DFT results

| compound | symmetry | functional | remark | magnetic moment [μ_B/atom] |
|---|---|---|---|---|
| TiNi (nitinol) | No. 157 | DFT-PBEsol | the magnetic order is undecided | 0.00 |
| zirconium niobium silicide ZrNbSi2 | No. 55 | DFT-r2SCAN | - | 0.00 |
| iron platinum silicide FePtSi2 | No. 31 | DFT-r2SCAN | - | 0.00 |
| intermetallic NiBe2 | No. 139 | DFT-r2SCAN | the magnetic order is undecided | 0.12 |